Relaxed structures from a DFT study of the reaction O-H* + Ta(NMe2)5 → O-Ta(NMe2)4* + HNMe2 (first ligand exchange) on hydroxylated monoclinic HfO2(-111), with 2.3 terminal OH, 2.3 bridging OH and 2.3 H2O per nm²

They can include metastable forms and reference structures, such as a clean host or a free molecule. Learned potentials proposed many of the starting structures, and made any amorphous part.

A slab (C10H54Hf36N5O84Ta), relaxed in r2SCAN+rVV10 with the first 54 atoms held:
190
Lattice="11.8704 0 0 -4.9449 11.0328 0 0 0 30" pbc="T T F"
H 5.781 0.335 6.001
H 0.175 4.016 6.002
H 6.436 7.677 6
H 2.74 1.61 6.149
H 3.403 8.965 6.148
O 3.085 2.509 6.249
H 2.27 3.106 6.204
H 9.008 5.277 6.155
H 8.532 6.772 6.205
O 3.746 9.864 6.249
H 2.931 10.46 6.204
O -2.521 6.178 6.25
O 6.57 0.337 6.549
O 7.226 7.679 6.548
O 0.965 4.016 6.55
H 7.351 2.435 6.778
H 1.745 6.111 6.779
H -3.86 9.795 6.774
O 7.866 3.129 7.224
O 2.26 6.805 7.224
O -3.345 10.486 7.223
O 10.631 0.476 7.784
O 5.025 4.154 7.785
O -0.58 7.831 7.784
O 4.208 0.469 7.934
O -1.397 4.146 7.936
O 4.867 7.824 7.936
Hf 9.511 2.274 8.338
Hf 3.906 5.952 8.338
Hf -1.699 9.63 8.337
Hf 3.778 2.548 8.42
Hf -1.828 6.225 8.42
Hf 4.438 9.903 8.42
O 8.237 0.675 8.486
O 2.632 4.353 8.487
O -2.974 8.031 8.483
Hf 6.253 0.118 8.598
O 1.75 1.951 8.561
Hf 0.649 3.796 8.598
O 8.016 5.628 8.565
Hf 6.913 7.473 8.598
O 2.41 9.307 8.561
Hf 0.501 0.396 8.899
Hf 6.766 4.074 8.9
Hf 1.161 7.751 8.899
O 5.815 2.093 9.198
O 0.21 5.771 9.199
O 6.476 9.449 9.198
O -0.583 2.231 9.48
O 5.682 5.909 9.48
O 0.077 9.586 9.479
O 8.479 3.11 9.806
O 2.873 6.789 9.806
O -2.731 10.466 9.805
O 3.738 2.845 10.461
O -1.867 6.524 10.459
O 4.398 10.199 10.46
O 6.619 0.161 10.839
O 1.013 3.837 10.839
O 7.278 7.517 10.84
O 0.205 0.292 11.022
O 6.47 3.969 11.022
O 0.865 7.648 11.021
Hf 5.462 1.994 11.36
Hf -0.144 5.672 11.36
Hf 6.122 9.349 11.361
O 4.206 0.415 11.611
Hf -0.264 2.291 11.619
O -1.399 4.091 11.61
Hf 5.999 5.97 11.621
O 4.866 7.769 11.61
Hf 0.396 9.647 11.619
O 9.645 1.682 11.81
Hf 8.51 3.484 11.809
O 4.04 5.361 11.81
Hf 2.905 7.163 11.811
O -1.564 9.039 11.812
Hf -2.701 10.84 11.811
Hf 8.394 0.099 12.039
Hf 2.787 3.778 12.039
Hf -2.817 7.457 12.039
O 1.772 1.803 12.399
O 8.035 5.482 12.397
O 2.431 9.158 12.399
O 7.232 1.936 12.574
O 1.628 5.615 12.571
O -3.978 9.293 12.575
O 4.518 2.935 12.942
O -1.09 6.608 12.939
O 5.178 10.285 12.941
O -0.251 2.631 13.633
O 6.01 6.312 13.636
O 0.41 9.993 13.632
O 8.832 3.538 13.94
O 3.229 7.218 13.947
O -2.379 10.897 13.946
O 2.429 3.67 14.187
O -3.172 7.353 14.186
O 3.094 11.028 14.184
Hf 1.481 1.699 14.529
Hf 7.747 5.377 14.523
Hf 2.139 9.055 14.53
Hf 7.594 1.959 14.799
Hf 1.991 5.64 14.797
Hf -3.617 9.318 14.804
O 0.239 0.136 14.883
O 5.604 1.413 14.894
O 6.511 3.812 14.897
O 0 5.088 14.891
O 0.896 7.494 14.869
O 6.264 8.766 14.902
Hf 4.473 3.224 14.973
Hf -1.134 6.901 14.974
Hf 5.13 10.577 14.976
Hf -1.273 3.499 15.096
Hf 4.989 7.173 15.112
Hf -0.611 10.853 15.1
O 9.636 1.62 15.486
O 4.037 5.283 15.469
O -1.576 8.976 15.485
O 3.224 1.628 15.642
O 9.489 5.302 15.633
O 3.882 8.983 15.637
O 0.386 2.66 16.198
O 6.679 6.35 16.178
O 1.048 10.018 16.197
H 0.895 3.371 16.628
H 7.187 7.069 16.601
H 1.562 10.738 16.614
O 7.261 1.588 16.83
O 1.655 5.378 16.831
O -3.95 9.019 16.85
H 5.954 2.604 17.221
O 5.177 3.24 17.188
H 0.358 6.298 17.188
O -0.451 6.906 17.159
H 6.609 9.969 17.21
O 5.814 10.586 17.168
H 11.13 0.441 17.27
H 5.575 4.121 17.288
H -0.093 7.798 17.274
H 8.069 1.565 17.351
H 2.429 5.359 17.404
H -3.156 9.009 17.393
H 7.864 4.898 17.814
H 3.453 7.074 17.868
H 2.813 3.425 18.005
H 5.162 6.598 18.097
H 2.464 1.767 18.472
H 7.479 3.335 18.567
C 4.234 6.847 18.614
C 2.444 2.811 18.823
C 7.686 4.383 18.768
H 1.389 3.069 19.01
H 7.206 6.969 19.038
H 6.383 0.73 19.223
H 1.759 6.158 19.248
H 4.39 7.791 19.162
H 8.628 4.443 19.336
H 4.66 1.107 19.382
N 6.597 4.983 19.513
N 3.841 5.763 19.492
C 5.607 1.082 19.919
C 6.976 6.33 19.905
N 3.242 2.999 20.007
C 2.516 6.041 20.035
Ta 4.888 4.147 20.27
H 8.018 1.985 20.374
N 5.933 2.394 20.439
H 7.879 6.303 20.533
H 6.185 6.819 20.474
H 2.517 6.978 20.613
H 5.538 0.335 20.725
H 2.194 5.235 20.696
H 2.784 1.072 20.768
C 2.776 2.131 21.07
C 7.243 2.352 21.063
H 1.74 2.379 21.347
H 7.541 3.34 21.416
H 4.405 6.693 21.849
H 7.24 1.667 21.924
H 3.393 2.227 21.963
N 4.871 4.666 22.182
C 4.625 6.013 22.669
H 5.364 2.77 22.948
H 5.5 6.397 23.212
C 5.159 3.779 23.296
H 3.774 6.027 23.364
H 6.032 4.134 23.863
H 4.31 3.743 23.993

A slab (C10H54Hf36N5O84Ta), relaxed in r2SCAN+rVV10 with the first 54 atoms held:
190
Lattice="11.8704 0 0 -4.9449 11.0328 0 0 0 30" pbc="T T F"
H 5.781 0.335 6.001
H 0.175 4.016 6.002
H 6.436 7.677 6
H 2.74 1.61 6.149
H 3.403 8.965 6.148
O 3.085 2.509 6.249
H 2.27 3.106 6.204
H 9.008 5.277 6.155
H 8.532 6.772 6.205
O 3.746 9.864 6.249
H 2.931 10.46 6.204
O -2.521 6.178 6.25
O 6.57 0.337 6.549
O 7.226 7.679 6.548
O 0.965 4.016 6.55
H 7.351 2.435 6.778
H 1.745 6.111 6.779
H -3.86 9.795 6.774
O 7.866 3.129 7.224
O 2.26 6.805 7.224
O -3.345 10.486 7.223
O 10.631 0.476 7.784
O 5.025 4.154 7.785
O -0.58 7.831 7.784
O 4.208 0.469 7.934
O -1.397 4.146 7.936
O 4.867 7.824 7.936
Hf 9.511 2.274 8.338
Hf 3.906 5.952 8.338
Hf -1.699 9.63 8.337
Hf 3.778 2.548 8.42
Hf -1.828 6.225 8.42
Hf 4.438 9.903 8.42
O 8.237 0.675 8.486
O 2.632 4.353 8.487
O -2.974 8.031 8.483
Hf 6.253 0.118 8.598
O 1.75 1.951 8.561
Hf 0.649 3.796 8.598
O 8.016 5.628 8.565
Hf 6.913 7.473 8.598
O 2.41 9.307 8.561
Hf 0.501 0.396 8.899
Hf 6.766 4.074 8.9
Hf 1.161 7.751 8.899
O 5.815 2.093 9.198
O 0.21 5.771 9.199
O 6.476 9.449 9.198
O -0.583 2.231 9.48
O 5.682 5.909 9.48
O 0.077 9.586 9.479
O 8.479 3.11 9.806
O 2.873 6.789 9.806
O -2.731 10.466 9.805
O 3.738 2.848 10.47
O -1.866 6.524 10.458
O 4.399 10.2 10.458
O 6.617 0.17 10.845
O 1.017 3.834 10.846
O 7.278 7.519 10.837
O 0.204 0.293 11.021
O 6.472 3.969 11.024
O 0.864 7.645 11.022
Hf 5.445 2.003 11.376
Hf -0.138 5.671 11.36
Hf 6.124 9.347 11.36
O 4.202 0.413 11.608
Hf -0.264 2.292 11.619
O -1.398 4.093 11.6
Hf 5.999 5.971 11.62
O 4.864 7.77 11.602
Hf 0.396 9.649 11.616
O 9.639 1.685 11.808
Hf 8.516 3.497 11.799
O 4.043 5.358 11.814
Hf 2.905 7.158 11.81
O -1.563 9.04 11.813
Hf -2.703 10.839 11.812
Hf 8.397 0.093 12.029
Hf -2.816 7.458 12.036
Hf 2.799 3.772 12.068
O 1.767 1.802 12.405
O 8.034 5.488 12.392
O 2.428 9.159 12.387
O 7.234 1.942 12.591
O 1.633 5.607 12.574
O -3.981 9.293 12.572
O -1.093 6.605 12.935
O 5.173 10.284 12.94
O 4.52 2.919 12.978
O -0.268 2.623 13.632
O 6.014 6.324 13.629
O 0.415 10.004 13.629
O 8.831 3.551 13.922
O 3.225 7.231 13.938
O -2.384 10.889 13.944
O 2.425 3.661 14.214
O -3.174 7.359 14.183
O 3.087 11.025 14.181
Hf 1.478 1.699 14.529
Hf 7.74 5.391 14.522
Hf 2.139 9.045 14.517
Hf 7.594 1.974 14.724
Hf 1.993 5.636 14.803
Hf -3.624 9.322 14.807
O 0.226 0.144 14.876
O 6.519 3.808 14.909
O -0.005 5.084 14.888
O 0.894 7.485 14.851
O 6.256 8.779 14.899
O 5.634 1.4 14.958
Hf -1.133 6.902 14.97
Hf 5.123 10.578 14.978
Hf 4.478 3.221 15.074
Hf -1.279 3.508 15.094
Hf 4.983 7.181 15.107
Hf -0.616 10.844 15.102
O 4.04 5.305 15.437
O 9.566 1.636 15.504
O -1.579 8.975 15.484
O 3.228 1.597 15.629
O 9.487 5.308 15.619
O 3.872 8.988 15.637
O 0.358 2.655 16.188
O 6.665 6.365 16.16
O 1.023 9.947 16.197
H 0.863 3.361 16.633
H 7.165 7.062 16.623
H 1.535 10.579 16.721
O 1.677 5.339 16.822
O 7.214 1.709 16.909
O -3.958 9.047 16.851
O -0.436 6.89 17.149
H 6.392 2.235 17.187
O 5.106 3.319 17.222
H 5.533 4.19 17.15
H 0.364 6.278 17.19
H 6.6 9.984 17.209
O 5.797 10.594 17.162
H 11.098 0.451 17.295
H -0.075 7.779 17.28
H 7.586 4.005 17.384
H 2.452 5.262 17.395
H -3.174 9.045 17.408
H 7.888 1.853 17.585
H 2.637 3.069 17.695
H 8.305 5.478 17.988
H 2.202 1.398 18.06
H 3.471 6.958 18.087
C 7.863 4.526 18.3
H 5.184 6.477 18.266
C 2.365 2.395 18.503
H 4.911 0.493 18.838
H 8.679 3.957 18.785
C 4.229 6.561 18.787
H 1.674 11.013 18.846
H 1.396 2.72 18.921
N 6.733 4.72 19.177
N 3.844 5.275 19.336
H 1.745 5.669 19.274
C 5.839 0.513 19.413
H 8.325 1.477 19.532
N 3.387 2.385 19.51
H 7.333 6.72 19.527
Ta 5.041 3.578 19.601
H 4.333 7.332 19.569
N 6.235 1.876 19.698
C 2.542 5.397 19.981
C 7.051 5.811 20.083
H 2.802 0.463 20.175
C 7.575 1.87 20.247
H 0.74 10.957 20.333
H 2.267 4.459 20.463
C 3.013 1.471 20.568
H 7.876 2.871 20.551
H 7.903 5.558 20.735
H 6.21 6.065 20.723
H 2.55 6.184 20.75
H 7.652 1.21 21.125
H 2.098 1.81 21.079
H 3.798 1.378 21.315
N 5.081 3.785 21.601
H 4.391 5.776 21.689
H 5.776 1.85 22.066
C 4.66 4.958 22.349
C 5.519 2.783 22.558
H 3.793 4.731 22.986
H 5.466 5.301 23.013
H 6.397 3.132 23.122
H 4.728 2.579 23.294

A slab (C10H54Hf36N5O84Ta), relaxed in r2SCAN+rVV10 with the first 54 atoms held:
190
Lattice="11.8704 0 0 -4.9449 11.0328 0 0 0 30" pbc="T T F"
H 5.781 0.335 6.001
H 0.175 4.016 6.002
H 6.436 7.677 6
H 2.74 1.61 6.149
H 3.403 8.965 6.148
O 3.085 2.509 6.249
H 2.27 3.106 6.204
H 9.008 5.277 6.155
H 8.532 6.772 6.205
O 3.746 9.864 6.249
H 2.931 10.46 6.204
O -2.521 6.178 6.25
O 6.57 0.337 6.549
O 7.226 7.679 6.548
O 0.965 4.016 6.55
H 7.351 2.435 6.778
H 1.745 6.111 6.779
H -3.86 9.795 6.774
O 7.866 3.129 7.224
O 2.26 6.805 7.224
O -3.345 10.486 7.223
O 10.631 0.476 7.784
O 5.025 4.154 7.785
O -0.58 7.831 7.784
O 4.208 0.469 7.934
O -1.397 4.146 7.936
O 4.867 7.824 7.936
Hf 9.511 2.274 8.338
Hf 3.906 5.952 8.338
Hf -1.699 9.63 8.337
Hf 3.778 2.548 8.42
Hf -1.828 6.225 8.42
Hf 4.438 9.903 8.42
O 8.237 0.675 8.486
O 2.632 4.353 8.487
O -2.974 8.031 8.483
Hf 6.253 0.118 8.598
O 1.75 1.951 8.561
Hf 0.649 3.796 8.598
O 8.016 5.628 8.565
Hf 6.913 7.473 8.598
O 2.41 9.307 8.561
Hf 0.501 0.396 8.899
Hf 6.766 4.074 8.9
Hf 1.161 7.751 8.899
O 5.815 2.093 9.198
O 0.21 5.771 9.199
O 6.476 9.449 9.198
O -0.583 2.231 9.48
O 5.682 5.909 9.48
O 0.077 9.586 9.479
O 8.479 3.11 9.806
O 2.873 6.789 9.806
O -2.731 10.466 9.805
O 3.737 2.843 10.46
O -1.869 6.52 10.462
O 4.396 10.194 10.461
O 6.618 0.159 10.84
O 1.011 3.838 10.839
O 7.277 7.517 10.841
O 0.205 0.289 11.021
O 6.47 3.969 11.021
O 0.865 7.647 11.021
Hf 5.461 1.993 11.36
Hf -0.146 5.672 11.363
Hf 6.122 9.347 11.361
O 4.208 0.414 11.616
Hf -0.264 2.287 11.616
O -1.398 4.09 11.618
Hf 5.998 5.969 11.621
O 4.866 7.769 11.616
Hf 0.396 9.645 11.62
O 9.643 1.681 11.806
Hf 8.509 3.483 11.808
O 4.038 5.361 11.809
Hf 2.903 7.164 11.813
O -1.567 9.039 11.805
Hf -2.699 10.839 11.811
Hf 8.393 0.095 12.041
Hf 2.786 3.778 12.038
Hf -2.817 7.456 12.042
O 1.773 1.802 12.395
O 8.034 5.481 12.398
O 2.427 9.156 12.407
O 7.232 1.937 12.574
O 1.627 5.616 12.572
O -3.977 9.291 12.576
O 4.52 2.941 12.94
O -1.085 6.619 12.944
O 5.181 10.287 12.941
O -0.255 2.606 13.629
O 6.005 6.303 13.637
O 0.4 9.972 13.635
O 8.828 3.541 13.94
O -2.382 10.899 13.944
O 3.212 7.214 13.953
O 2.427 3.663 14.183
O -3.175 7.344 14.188
O 3.092 11.024 14.183
Hf 1.482 1.692 14.527
Hf 7.745 5.377 14.525
Hf 2.129 9.054 14.548
Hf 7.59 1.957 14.794
Hf 1.984 5.631 14.798
Hf -3.618 9.315 14.801
O 0.239 0.131 14.892
O 5.599 1.415 14.877
O 6.509 3.812 14.907
O -0.006 5.072 14.85
O 0.894 7.482 14.945
O 6.262 8.76 14.901
Hf 4.47 3.22 14.97
Hf -1.123 6.912 14.982
Hf 5.129 10.572 14.975
Hf -1.273 3.491 15.081
Hf 4.982 7.17 15.11
Hf -0.609 10.848 15.106
O 9.631 1.616 15.483
O 4.029 5.281 15.471
O -1.583 8.972 15.467
O 3.226 1.625 15.643
O 3.883 8.98 15.636
O 9.482 5.296 15.652
O 0.381 2.663 16.195
O 6.672 6.353 16.182
O 1.068 10.057 16.175
H 0.897 3.381 16.609
H 7.173 7.082 16.596
H 1.575 10.784 16.59
O 7.256 1.585 16.825
O 1.637 5.303 16.826
O -3.942 9.006 16.85
H 5.949 2.608 17.231
O 5.179 3.251 17.2
H 0.335 6.171 17.191
O -0.55 6.666 17.187
H 6.609 9.966 17.212
O 5.815 10.583 17.169
H 11.134 0.437 17.269
H 8.065 1.537 17.343
H 5.589 4.13 17.265
H 2.412 5.299 17.398
H -3.139 9.015 17.38
H -1.191 6.063 17.582
H 7.927 5 17.832
H 3.487 6.986 17.912
H 2.793 3.348 18.002
H 5.197 6.526 18.153
H 2.487 1.667 18.417
H 7.563 3.369 18.427
C 7.748 4.396 18.734
C 4.26 6.747 18.663
C 2.458 2.698 18.807
H 1.404 2.928 19.032
H 6.395 0.556 19.102
H 7.224 6.93 19.174
H 4.393 7.674 19.243
H 4.685 0.984 19.272
H 8.684 4.407 19.319
H 1.79 6.042 19.255
N 6.645 4.91 19.515
N 3.869 5.631 19.503
C 5.638 0.943 19.798
N 3.286 2.859 19.975
C 2.537 5.884 20.045
C 6.989 6.237 19.997
H 8.083 1.834 20.133
Ta 4.94 4.004 20.217
N 6.005 2.256 20.294
H 5.555 0.214 20.62
H 7.878 6.192 20.647
H 6.177 6.677 20.575
H 2.821 0.918 20.69
H 2.211 5.05 20.667
H 2.531 6.796 20.661
C 7.339 2.19 20.863
C 2.848 1.965 21.028
H 7.656 3.167 21.23
H 1.83 2.223 21.359
H 7.366 1.481 21.704
H 3.506 2.018 21.895
H 4.356 6.452 21.913
N 4.941 4.444 22.148
C 4.631 5.752 22.698
H 5.541 2.543 22.822
C 5.31 3.53 23.216
H 5.495 6.162 23.241
H 3.797 5.688 23.41
H 6.188 3.9 23.763
H 4.49 3.433 23.941

A slab (C10H54Hf36N5O84Ta), relaxed in r2SCAN+rVV10 with the first 54 atoms held:
190
Lattice="11.8704 0 0 -4.9449 11.0328 0 0 0 30" pbc="T T F"
H 5.781 0.335 6.001
H 0.175 4.016 6.002
H 6.436 7.677 6
H 2.74 1.61 6.149
H 3.403 8.965 6.148
O 3.085 2.509 6.249
H 2.27 3.106 6.204
H 9.008 5.277 6.155
O -2.521 6.178 6.25
H 8.532 6.772 6.204
O 3.746 9.864 6.249
H 2.93 10.46 6.204
O 6.57 0.337 6.549
O 7.226 7.679 6.548
O 0.964 4.016 6.55
H 7.351 2.435 6.778
H 1.745 6.111 6.779
H -3.86 9.795 6.774
O 7.866 3.129 7.224
O 2.26 6.805 7.224
O -3.345 10.486 7.223
O 10.631 0.476 7.784
O 5.026 4.154 7.785
O -0.58 7.831 7.784
O 4.208 0.469 7.934
O -1.398 4.146 7.936
O 4.867 7.824 7.936
Hf 9.511 2.274 8.338
Hf 3.906 5.952 8.338
Hf -1.699 9.63 8.337
Hf 3.778 2.548 8.42
Hf -1.828 6.225 8.42
Hf 4.438 9.903 8.42
O 8.237 0.675 8.486
O 2.632 4.353 8.487
O -2.974 8.031 8.483
Hf 6.253 0.118 8.598
O 1.75 1.951 8.561
Hf 0.649 3.796 8.598
O 8.016 5.628 8.565
Hf 6.913 7.473 8.598
O 2.41 9.307 8.561
Hf 0.501 0.396 8.9
Hf 6.766 4.074 8.9
Hf 1.161 7.751 8.899
O 5.815 2.093 9.198
O 0.21 5.771 9.199
O 6.476 9.449 9.198
O -0.583 2.231 9.48
O 5.682 5.909 9.48
O 0.077 9.586 9.479
O 8.479 3.11 9.806
O 2.873 6.789 9.806
O -2.731 10.466 9.805
O 3.738 2.847 10.466
O -1.867 6.521 10.461
O 4.397 10.197 10.458
O 6.616 0.163 10.84
O 1.015 3.839 10.842
O 7.278 7.515 10.839
O 0.206 0.292 11.021
O 6.47 3.971 11.022
O 0.864 7.645 11.022
Hf 5.456 1.999 11.37
Hf -0.141 5.67 11.359
Hf 6.122 9.348 11.357
O 4.205 0.414 11.611
Hf -0.263 2.293 11.617
O -1.399 4.093 11.61
Hf 5.998 5.969 11.624
O 4.867 7.769 11.615
Hf 0.395 9.646 11.616
O 9.645 1.685 11.808
Hf 8.509 3.487 11.809
O 4.038 5.361 11.809
Hf 2.905 7.161 11.811
O -1.566 9.036 11.807
Hf -2.701 10.839 11.809
Hf 8.392 0.104 12.032
Hf -2.817 7.454 12.037
Hf 2.794 3.775 12.051
O 1.771 1.802 12.399
O 8.032 5.482 12.401
O 2.43 9.157 12.394
O 7.232 1.942 12.573
O 1.628 5.612 12.578
O -3.98 9.29 12.572
O -1.087 6.605 12.942
O 5.181 10.293 12.932
O 4.52 2.938 12.959
O -0.252 2.637 13.63
O 6.001 6.298 13.642
O 0.404 9.984 13.628
O 8.83 3.54 13.942
O 3.225 7.218 13.95
O -2.381 10.886 13.936
O 8.038 0 14.167
O 2.429 3.668 14.199
O -3.171 7.351 14.183
Hf 1.481 1.695 14.525
Hf 7.74 5.376 14.53
Hf 2.133 9.058 14.522
Hf 7.589 1.955 14.796
Hf 1.99 5.636 14.797
Hf -3.619 9.317 14.792
O 0.24 0.135 14.885
O 5.604 1.406 14.883
O 6.516 3.806 14.927
O 0 5.089 14.907
O 0.898 7.491 14.887
O 6.26 8.77 14.89
Hf 4.479 3.227 15.018
Hf -1.135 6.899 14.973
Hf 5.129 10.582 14.959
Hf -1.276 3.497 15.095
Hf 4.988 7.177 15.116
Hf -0.615 10.853 15.097
O 9.638 1.622 15.485
O 4.031 5.287 15.482
O -1.58 8.972 15.491
O 3.207 1.606 15.63
O 9.487 5.303 15.639
O 3.882 9.006 15.612
O 0.383 2.657 16.203
O 6.693 6.388 16.171
O 1.049 10.019 16.192
H 0.9 3.37 16.619
H 7.205 7.116 16.574
H 1.567 10.753 16.587
O 7.283 1.488 16.82
O 1.673 5.346 16.847
O -3.957 9.01 16.841
H 11.137 0.447 17.244
H 5.953 2.45 17.217
O 5.117 2.987 17.153
H 0.362 6.304 17.2
O -0.441 6.911 17.176
H 6.613 9.975 17.199
O 5.816 10.59 17.17
H 8.106 1.451 17.317
H 2.496 5.338 17.347
H -0.076 7.805 17.252
H 3.385 7.253 17.384
H -3.15 8.995 17.365
H 7.055 4.699 17.708
H 5.115 7.465 17.838
H 4.959 3.446 18.021
C 4.083 7.467 18.208
H 8.661 5.137 18.296
H 8.106 3.456 18.409
C 7.784 4.504 18.495
H 3.861 8.496 18.521
H 3.01 2.629 18.716
H 2.612 4.319 19.065
H 1.814 6.455 19.242
N 3.94 6.517 19.284
H 4.944 1.646 19.513
C 3.108 3.436 19.457
H 7.905 8.601 19.516
H 8.351 6.895 19.668
N 4.508 3.708 19.759
N 7.222 4.751 19.804
C 2.646 6.651 19.933
H 5.761 9.352 19.967
C 7.809 7.706 20.147
C 5.115 2.464 20.228
Ta 5.453 5.558 20.218
N 6.412 7.368 20.335
H 2.508 7.67 20.327
H 6.19 2.588 20.359
H 2.553 3.108 20.352
H 9.097 5.071 20.733
C 5.7 8.571 20.738
H 8.475 3.418 20.848
H 2.55 5.954 20.768
C 8.181 4.477 20.858
H 4.649 8.36 20.937
H 8.304 7.94 21.104
H 4.686 2.143 21.189
H 6.136 8.993 21.656
H 7.762 4.7 21.841
H 3.537 4.048 22.025
N 5.1 5.455 22.163
C 4.071 4.629 22.773
H 6.578 6.832 22.751
C 5.794 6.218 23.189
H 3.345 5.252 23.312
H 4.508 3.933 23.501
H 5.097 6.871 23.731
H 6.248 5.542 23.927

A slab (C8H47Hf36N4O84Ta), relaxed in r2SCAN+rVV10 with the first 54 atoms held:
180
Lattice="11.8704 0 0 -4.9449 11.0328 0 0 0 30" pbc="T T F"
H 5.781 0.335 6.001
H 0.175 4.016 6.002
H 6.436 7.677 6
H 2.74 1.61 6.149
H 3.403 8.965 6.148
O 3.085 2.509 6.249
H 2.27 3.106 6.204
H 9.008 5.277 6.155
H 8.532 6.772 6.205
O 3.746 9.864 6.249
H 2.931 10.46 6.204
O -2.521 6.178 6.25
O 6.57 0.337 6.549
O 7.226 7.679 6.548
O 0.965 4.016 6.55
H 7.351 2.435 6.778
H 1.745 6.111 6.779
H -3.86 9.795 6.774
O 7.866 3.129 7.224
O 2.26 6.805 7.224
O -3.345 10.486 7.223
O 10.631 0.476 7.784
O 5.025 4.154 7.785
O -0.58 7.831 7.784
O 4.208 0.469 7.934
O -1.397 4.146 7.936
O 4.867 7.824 7.936
Hf 9.511 2.274 8.338
Hf 3.906 5.952 8.338
Hf -1.699 9.63 8.337
Hf 3.778 2.548 8.42
Hf -1.828 6.225 8.42
Hf 4.438 9.903 8.42
O 8.237 0.675 8.486
O 2.632 4.353 8.487
O -2.974 8.031 8.483
Hf 6.253 0.118 8.598
O 1.75 1.951 8.561
Hf 0.649 3.796 8.598
O 8.016 5.628 8.565
Hf 6.913 7.473 8.598
O 2.41 9.307 8.561
Hf 0.501 0.396 8.899
Hf 6.766 4.074 8.9
Hf 1.161 7.751 8.899
O 5.815 2.093 9.198
O 0.21 5.771 9.199
O 6.476 9.449 9.198
O -0.583 2.231 9.48
O 5.682 5.909 9.48
O 0.077 9.586 9.479
O 8.479 3.11 9.806
O 2.873 6.789 9.806
O -2.731 10.466 9.805
O 3.737 2.844 10.457
O -1.865 6.527 10.467
O 4.4 10.202 10.458
O 6.618 0.159 10.835
O 1.012 3.844 10.844
O 7.282 7.518 10.843
O 0.203 0.292 11.021
O 6.469 3.971 11.021
O 0.867 7.645 11.023
Hf 5.463 1.991 11.355
Hf -0.153 5.678 11.371
Hf 6.127 9.348 11.358
O 4.206 0.413 11.608
Hf -0.266 2.294 11.623
O -1.401 4.092 11.607
Hf 5.999 5.974 11.617
O 4.863 7.77 11.594
Hf 0.395 9.646 11.615
O 9.647 1.682 11.813
Hf 8.51 3.483 11.81
O 4.038 5.361 11.813
Hf 2.908 7.166 11.809
O -1.564 9.039 11.809
Hf -2.703 10.838 11.81
Hf 8.394 0.099 12.034
Hf 2.787 3.774 12.033
Hf -2.81 7.46 12.056
O 1.767 1.802 12.395
O 8.034 5.484 12.394
O 2.43 9.16 12.395
O 7.231 1.936 12.565
O 1.626 5.616 12.59
O -3.978 9.295 12.576
O 4.512 2.922 12.932
O 5.174 10.275 12.938
O -1.08 6.607 12.964
O -0.252 2.647 13.639
O 6.01 6.339 13.63
O 0.403 9.984 13.628
O 8.836 3.531 13.941
O 3.233 7.222 13.94
O -2.376 10.893 13.945
O 8.033 0.003 14.177
O 2.432 3.669 14.178
O -3.169 7.371 14.194
Hf 1.481 1.697 14.525
Hf 7.738 5.385 14.502
Hf 2.137 9.06 14.522
Hf 7.598 1.967 14.791
O 6.5 3.819 14.834
Hf 1.978 5.641 14.774
Hf -3.614 9.317 14.817
O 0.236 0.134 14.86
O 5.61 1.417 14.899
O 0.016 5.078 14.949
O 0.917 7.482 14.887
O 6.27 8.764 14.928
Hf 4.474 3.22 14.957
Hf -1.107 6.904 15.03
Hf 5.133 10.584 14.967
Hf -1.275 3.492 15.123
Hf 4.985 7.182 15.112
Hf -0.612 10.859 15.095
O 9.637 1.607 15.472
O 4.024 5.29 15.465
O -1.565 8.984 15.515
O 3.227 1.631 15.639
O 9.479 5.321 15.564
O 3.878 9 15.617
O 0.401 2.618 16.186
O 6.648 6.308 16.199
O 1.053 10.041 16.17
H 0.898 3.324 16.637
H 7.157 7.008 16.644
H 1.561 10.747 16.607
O 7.275 1.734 16.846
O 1.795 5.18 16.872
O -3.944 9.059 16.867
O 5.206 3.308 17.139
H 2.71 5.001 17.127
H 6.001 2.682 17.184
H 5.596 4.196 17.168
O -0.444 6.846 17.198
H 6.614 9.99 17.207
O 5.804 10.591 17.163
H 11.097 0.454 17.276
H 8.067 1.737 17.391
H -0.392 7.8 17.356
H -3.15 9.071 17.409
H -1.878 5.054 17.495
H 4.17 7.724 17.598
H 10.182 3.276 17.694
H 2.713 9.428 18.012
C -1.708 4.266 18.218
H 3.954 6.097 18.322
C 3.769 7.161 18.462
H 1.669 3.056 18.585
N 2.362 7.456 18.646
Ta 0.874 6.022 18.695
H 3.411 3.289 18.829
C 2.233 8.892 18.838
H 9.267 4.213 18.86
H 1.186 9.19 18.883
N -0.508 4.489 18.973
C 2.42 3.421 19.284
H 4.372 7.497 19.32
H -1.937 6.7 19.36
N 2.179 4.812 19.633
H -0.538 2.551 19.836
H 2.73 9.222 19.763
C -0.526 3.613 20.13
N -0.015 7.142 20.108
H 2.385 2.781 20.177
C -1.465 7.183 20.213
H -1.82 8.224 20.257
H 4.074 4.936 20.562
H -1.435 3.783 20.727
H 0.334 3.786 20.772
C 3.021 5.186 20.753
H 2.954 6.253 20.954
H -1.812 6.685 21.129
C 0.569 7.896 21.198
H 1.654 7.864 21.161
H 0.256 8.95 21.181
H 2.721 4.646 21.663
H 0.248 7.479 22.163
